Ba2ZnAs2(010) on top of yttrium orthovanadate (100) was studied in r2SCAN+rVV10, where its work of separation equals 0.66 J/m², its shortest nearest-neighbour distance across the interface equals 2.78 Å and its interface dipole equals -1.84 eV. Within r2SCAN+rVV10, Nb2Se3(10-1) on top of tantalum pentoxide (111) (remark: this method failed a lab check: work of separation) is found to have a work of separation of 0.49 J/m². the ruthenium aluminide (110)/fluorite-structured cadmium fluoride (110) interface was studied in r2SCAN+rVV10 with HSE06 band edges, where its Schottky barrier height for electrons equals 0.06 eV. Within r2SCAN+rVV10, the scandium trialuminide (111)/Sr-ended cubic perovskite-structured SrVO3(001) interface is found to have an interfacial spacing d of 2.59 Å. strontium telluride (100) with an iridium(111) overlayer was studied in r2SCAN+rVV10 with HSE06 band edges (remark: this method failed a lab check: a barrier's change between two metals on one substrate), where its Schottky barrier height for electrons equals 0.66 eV and its Schottky barrier height for holes equals 1.53 eV. Within r2SCAN+rVV10, tetrairon nitride (111) on top of rhombohedral alumina(01-12) (remark: this method failed a lab check: work of separation) is found to have a work of separation of 1.71 J/m². amorphous Ti0.8B0.2O1.38N0.35 on GaN was studied in r2SCAN with hybrid band edges (remark: a learned potential made the glass; this method failed a lab check: barrier for electrons), where its CBO (Ti0.8B0.2O1.38N0.35 relative to GaN) equals 0.582 eV. Within r2SCAN+rVV10, YbHg(110) on top of lead selenide (110) is found to have a shortest nearest-neighbour distance across the interface of 2.82 Å and an interface dipole of -0.57 eV. P4/mmm MnIr(112) on F-43m BAs(110) was studied in r2SCAN+rVV10 (remark: this method failed a lab check: work of separation), where its work of separation equals 3.11 J/m². a platinum silicide/aluminum nitride (10-10) Schottky contact was studied in r2SCAN with HSE06 band edges (remark: this method failed its lab check), where its Schottky barrier height for electrons equals 2.49 eV and its Schottky barrier height for holes equals 3.12 eV. a film of tetragonal zirconia(001) on aluminum phosphide (100) was studied in r2SCAN+rVV10 with HSE06 band edges, where its hole barrier from ZrO2 into AlP equals -3.26 eV and its electron barrier from AlP into ZrO2 equals 0.17 eV. Within r2SCAN+rVV10, gadolinium antimonide (100) on top of indium bismuthide (001) is found to have a work of separation of 0.46 J/m², a shortest nearest-neighbour distance across the interface of 3.40 Å and a work function of GdSb minus that of InBi of -0.31 eV.